Simulation summary

We ran r2SCAN+U on cubic perovskite AgNiF₃ (remark: has imaginary modes) and found that its most negative phonon frequency is -130 cm⁻¹, its frequency of the highest phonon mode is 580 cm⁻¹ and its maximum ωLO(Γ) is 560 cm⁻¹.

We ran r2SCAN+U on Sr3MnNb2O9 (P-3m1) (remark: has imaginary modes) and found that its most negative phonon frequency is -161 cm⁻¹, its frequency of the highest phonon mode is 852 cm⁻¹ and its maximum ωLO(Γ) is 845 cm⁻¹.